Computed values

Compound  Space group  System  Theory  Result
hexagonal Zr3Pt2RhZn3  P-62m  -  DFT (r2SCAN)  density of states within about 0.2 eV of the Fermi energy 0.644 states/eV per atom
orthorhombic Zr3Sn  Cmcm  -  DFT (PBEsol)  density of states within about 0.2 eV of the Fermi energy 0.765 states/eV per atom
tetragonal ZnAgIn  P4/nmm  -  DFT (PBEsol)  density of states within about 0.2 eV of the Fermi energy 0.248 states/eV per atom; polarization-averaged intraband plasma energy 7.288 eV; basal-plane Drude plasma energy ħω_p 7.726 eV; ħω_p,c 6.320 eV; direction-averaged ρλ 11.29 10⁻¹⁶ Ω m²; product of resistivity and electron mean free path in the ab plane 10.06 10⁻¹⁶ Ω m²
Ca3Cd2  P-3m1  on the lattice of Ca3Ag2  r2SCAN+SOC  density of states within about 0.2 eV of the Fermi energy 0.681 states/eV per atom